Sb at the Σ3 (111)[11̄0] symmetric tilt grain boundary of bcc Mo, on the most open Mo site of the GB, 1 solute/0.69 nm² | r2SCAN (remark: this method missed its lab check) | impurity segregation energy with respect to the substitutional position in bulk Mo (negative = attractive): -1.19 eV